DFT results

Within SevenNet-0 (machine-learned potential), trigonal cobalt germanide CoGe₄ [P3₁21] is found to have an elastic constant C44 of 23.35 GPa, a Poisson's ratio (Hill average) of 0.392, a longitudinal speed of sound in a polycrystal of 4.106 km/s, a transverse speed of sound in a polycrystal of 1.732 km/s and an elastic Debye temperature of 229.0 K.